Simulation summary

At the HISS level, Zr replacing Si near the interface of (100)-oriented orthorhombic Hf0.5Zr0.5O2 on amorphous SiO2 (at a depth of 1.5 Å in amorphous SiO2 from interface 1, 4-fold coordinated by O) (remark: one site in one model; the same calculation in HSE06 missed its lab check) shows a transition level above valence band of orthorhombic Hf0.5Zr0.5O2 (0/-1) of 6.01 eV.
According to HISS, hydrogen at an interstitial site near the junction of orthorhombic-phase Hf0.5Zr0.5O2(100) and amorphous Al2O3 (on the a-Al2O3 side, 5.4 Å from interface 2, bonds: 1 O at charge +1, 2 Al at charge -1) (remark: one site in one model; a metastable level in HSE06; its depth differs with its charge; the same calculation in HSE06 missed its lab check) has a transition level above valence band of orthorhombic Hf0.5Zr0.5O2 (0/-1) of 2.85 eV.